First-principles data

- Hf3TiO8 [C2/m], -0.8% biaxial strain in the (001) plane: RS-DDH computed smallest direct gap 4.551 eV
- MoVS₃Te [P3m1, #156]: rVV10 lowest optical phonon at the zone centre (negative if imaginary) 24.30 cm⁻¹
- CdHgZn₂Se₄ [P3m1, #156], [11-20]–[1-100] shear strain: +4.5%: GGA-PBEsol lowest optical phonon at the zone centre (negative if imaginary) 21.29 cm⁻¹
- Pb4SnSTe4 [R-3m], +2% biaxial strain in the (10-10) plane: PET-OMAD-S (machine-learned potential) lowest optical phonon at the zone centre (negative if imaginary) 19.56 cm⁻¹
- calcium metaniobate [C2/m, #12]: vdW-DF computed band gap 3.6 eV
- InGaPSb [Pmm2], -1.5% uniaxial strain along [100]: SCAN0 computed smallest direct gap 1.315 eV
- GaAl₆Sb₄As₃ [R3m, #160]: HSE06 hybrid DFT computed smallest direct gap 0.952 eV, hole mass (harmonic mean over directions) 0.229 m_e
- AsTeF [P6₃mc, #186]: r2SCAN meta-GGA volume 22 Å³/atom
- strontium aluminate [C2, #5], +1.5% biaxial strain parallel to (010), zero out-of-plane strain: GGA-PBEsol energy relative to the unstrained cell 3.519 meV/atom, mean in-plane stress, positive in tension 2.674 GPa
- V₃PtN [Pm-3m, #221]: r2SCAN meta-GGA (remark: without LO-TO splitting) highest zone-center phonon 708 cm-1
- Hg₄ZnS₂Se₃ [Imm2, #44]: PET-OMat-S (machine-learned potential) bulk modulus 46 GPa
- ZnHgSn₂As₄ [I-4, #82]: r2SCAN+D3(BJ)+SOC energy of mixing from HgSnAs2 and ZnSnAs2 in the I-42d structure 4.676 meV/atom